Q: What does PBE give for Nb<sub>5</sub>Ti (P2/m, No. 10) (using the ZrNb<sub>5</sub> cell parameters)?
A: The DOS within ~0.2 eV of E<sub>F</sub> is 1.627 states/eV per atom.

Q: What does r2SCAN give for SnGe<sub>3</sub>O<sub>7</sub> (C2, No. 5)?
A: The hole eff. mass (directional harmonic avg.) is 1.890 m₀.

Q: What does PBE give for ordered Zr<sub>0.5</sub>Ti<sub>0.5</sub>O<sub>2</sub> (I-4m2, No. 119)?
A: The frequency of the lowest Γ-point optical mode (negative values denote imaginary frequencies) is -172.4 cm-1.

Q: What does PET-OMat-S (machine-learned potential) give for Al<sub>2</sub>Cu<sub>3</sub>Co<sub>2</sub> (R3m, No. 160)?
A: The Hill-averaged shear modulus G<sub>H</sub> is 49.88 GPa, the Young's modulus (Voigt–Reuss–Hill average) is 133.0 GPa, the elastic stiffness coefficient c<sub>11</sub> is 202.4 GPa, the elastic stiffness coefficient c<sub>12</sub> is 108.1 GPa, the elastic stiffness coefficient c<sub>13</sub> is 82.20 GPa and the elastic stiffness coefficient c<sub>33</sub> is 249.2 GPa.

Q: What does PBEsol give for Ta2O5 (Cm) (+4.5% shear strain between [010] and [001])?
A: The calculated VBM–CBM gap is 3.03 eV.
Experimentally, unstrained Ta2O5 (phase not stated) has a band gap of 4.1 eV (approximate value).

Q: What does PBEsol give for wurtzite AlAs (P63mc) (on the lattice of GaAs)?
A: The frequency of the lowest Γ-point optical mode (negative values denote imaginary frequencies) is 67.29 cm-1.

Task: estimate the PET-OMAD-S (machine-learned potential) result for Mg2AsI (R3m).
Answer: atomic volume 31.2 Å³ per atom

Q: What does SevenNet-0 (machine-learned potential) give for L10 iron platinum (biaxial ε<sub>∥</sub> = -0.8%, (001) plane)?
A: The E(ε) − E(0) is 1.442 meV atom⁻¹ and the mean in-plane normal stress in the tension-positive convention is -2.107 GPa.

Task: estimate the MACE-MPA-0 (machine-learned potential) result for CoNi3GeSi3 (Pm) (+1% biaxial strain in the (001) plane).
Answer: atomic volume 12.5 Å³ per atom

Task: estimate the PBE0@PBE result for orthorhombic germanium selenide (-1.5% uniaxial deformation along [001]).
Answer: calculated VBM–CBM gap 1.68 eV
Experimentally, unstrained GeSe (orthorhombic, Pnma) has a band gap of 1.16 eV.

Q: What does LDA give for ordered NiSi<sub>0.25</sub>Ge<sub>0.75</sub> (Pm, No. 6)?
A: The DOS within ~0.2 eV of E<sub>F</sub> is 0.290 states/eV per atom.

Task: estimate the PBE result for Al<sub>2</sub>BiLuO<sub>6</sub> (P4/mmm, No. 123) (remark: doubtful).
Answer: hole eff. mass (directional harmonic avg.) 1.043 m₀

Q: What does PET-OMat-S (machine-learned potential) give for ordered SnS<sub>0.5</sub>Se<sub>0.5</sub> (Pmm2, No. 25)?
A: The atomic volume is 26.8 Å³ per atom.

Task: estimate the HSE06@PBE result for antimony sulfobromide (Pnma, No. 62) (biaxial ε<sub>∥</sub> = +1.5%, (001) plane).
Answer: calculated lowest direct bandgap 2.533 eV
Measurements on unstrained SbSBr (Pnma) find an optical gap of 2.2 eV (approximate, light absorption).

Q: What does HSE06 give for Cu<sub>2</sub>CsI<sub>3</sub> (Cmcm, No. 63)?
A: The calculated VBM–CBM gap is 3.60 eV.

Q: What does r2SCAN give for La2NiLiSb4 (P-4m2)?
A: The DOS within ~0.2 eV of E<sub>F</sub> is 0.377 states/eV per atom.